a-HfO$_{2}$ (6.7 OH/nm²), reaction O-[C3H9Si]* + Hf(NMe2)4 → O-Hf(NMe2)3* + [C3H9Si]NMe2 (Hf(NMe2)4 = tetrakis(dimethylamido)hafnium) at a full inhibitor layer of hexamethyldisilazane (bound by SiMe3(NHSiMe3) + H* → SiC3H9* + SiC3H11N; 2.5 per nm²), simulation cell cross-section 1.19 nm² by ωB97M-V//r2SCAN+rVV10 (remark: not checked against measurements; one patch of a glass that a learned potential made; other bonds change too) → ΔE$_{r}$ for forming the adsorbed products from the non-interacting reactants -0.47 eV, reaction energy from the separated reactants to the separated products -0.28 eV
hydrogen transfer to the surface (Si$_{3}$H$_{8}$* → SiH$_{3}$SiH$_{2}$SiH$_{2}$* + H*) on Si-terminated CoSi$_{2}$(111) with an initial Si adatom density of 16.1 nm⁻², cell cross-section 1.12 nm^2 by r2SCAN+rVV10//rev-vdW-DF2 (remark: the same calculation in rev-vdW-DF2 missed its lab check on clean surfaces' barriers) → E$_{a}$ from the adsorbed reactant 0.50 eV, reverse activation barrier from the separately adsorbed products 1.66 eV, transition-state energy referenced to the vapor-phase reactant 0.02 eV
Mo(CO)4* → Mo(CO)3* + CO* on Mo(321) by RPBE//rev-vdW-DF2 (remark: this method puts whole depositions too far uphill) → energy change of the surface reaction, each species adsorbed on its own -0.28 eV
SiO$_{2}$/4H-SiC (polar faces, model 4), Si atom (bonded to 4 O at 1.63 to 1.64 Å; 5.1 Å into the amorphous SiO2 from the interface at the Si face (0001) of 4H-SiC) in a stack by DFT-HSE06 (remark: one small model of the interface) → net charge on Si from ground-state IAO population analysis 1.85 e
NH$_{2}$/H-terminated AlN(10$\bar{1}$0) (one NH$_{2}$ on each surface Al, one H on each surface N), band of the bend of NH bonded to Al and Mo (mixed with the antisymmetric Mo-O stretch of O bonded to Mo; one mode per cell) at the reacting site after the step N-H* + MoO2Cl2 → N-MoO2Cl* + HCl, supercell cross-section 0.9 nm² by r2SCAN+rVV10 (remark: the product may have lower forms) → contrib. of named motion to band 51 %
β-silicon carbide, Ru$_{\mathrm{C}}$ defect by DFT-HSE06 → maximum stable charge state, q$_{max}$ 2 e, lowest stable charge state 0.00 e
hydrogen interstitial defect in amorphous In-Ga-Zn oxide of metal composition In:Ga:Zn = 2:2:1, averaged over samples by HSE06 + transition-state theory with r2SCAN prefactors (remark: a learned potential made the glass; the activation energy is too high, to judge by measurements) → Arrhenius activation energy of the defect diffusivity (q = +1, 100–400 °C) 1.27 eV
solid Ti(C5H12N3)2(C5H5)Cl (C5H12N3 has SMILES CN(C)C(=[N-])N(C)C), molecular crystal, space group P21/c, 4 formula units per primitive cell by rev-vdW-DF2 → mean distance between bonded titanium and chlorine atoms 2.390 Å, mean distance between bonded titanium and nitrogen atoms 1.838 Å, mean distance between bonded titanium and carbon atoms 2.416 Å, shortest C···H contact between neighbouring molecules 2.61 Å, shortest N···H contact between neighbouring molecules 2.53 Å, shortest intermolecular d(H···H) 2.08 Å
Yb replacing Al at the 180° (10$\bar{1}$0) DW in wurtzite-phase AlN, IDB* zigzag wall, q = 0, 93 Å² of wall per defect, wall kept planar as it moves by HSE06 on r2SCAN+rVV10 geometries (remark: not checked against measurements) → domain-wall step barrier through the defect, easier direction 3.197 eV, barrier to the wall stepping through the defect in the less favorable direction 3.320 eV, overall migration barrier of the domain wall past the defect in the easier direction 3.270 eV, highest overall energy barrier for domain-wall motion past the defect in the harder direction 3.320 eV, intrinsic domain-wall motion barrier (no defect) for the same wall area 3.071 eV
chlorine interstitial defect in amorphous In-Ga-Zn oxide of metal composition In:Ga:Zn = 1:1:4, site with chloride when q = -1, Cl–Zn bond lengths 2.38 and 2.83 Å, n-type limit with E$_{F}$ at the CBM, vs. 1/2 Cl$_{2}$ by HISS (remark: a learned potential made the glass; not checked against measurements; one site in one model) → E$_{form}$, charge state -1 -2.00 eV
β-Si3N4 (P63/m), Sb on N's site, charge -3, spin 1/2, on the N site with 3 Si at a mean 1.74 Å, about C1 symmetry, nucleus: Si with 3 N at 1.82 to 1.84 Å and 1 Si at 2.40 Å, 3.04 Å from the atom with the most spin by DD-PBE0 on HSE06 geometries (remark: this charge is never the stable one; the isotropic part lacks core polarization) → A$_{iso}$(²⁹Si) -34.6 MHz, axial spin-dipolar term b of the ²⁹Si A-tensor (A∥ = a$_{iso}$ + 2b) -10.2 MHz
pristine β-Ga$_{2}$O$_{3}$(010), reaction Ga(acnac)3* + 3 H* (on O) → Ga vacancy holding 3 H + Ga(acnac)3(g) (acnac = 4-iminopent-2-en-2-olate) at a top Ga atom (originally bonded to 3 O), 1.37 nm^2 surface supercell by rev-vdW-DF2//r2SCAN+rVV10 (remark: not checked against measurements; a state may be metastable; crowded by its periodic images; the surface is metastable, as it has a lower form) → desorption energy of the etching product 2.95 eV